{"formula": "LaIrP", "sg": "I4₁md", "xc": "HSE06", "density of states N(E) averaged over approximately EF ± 0.2 eV [states/eV per atom]": 0.425}
{"formula": "NbTa₂C₂", "sg": "R3̄m", "case": "lattice fixed to that of NbV₂C₂", "xc": "HSE06", "density of states N(E) averaged over approximately EF ± 0.2 eV [states/eV per atom]": 0.197}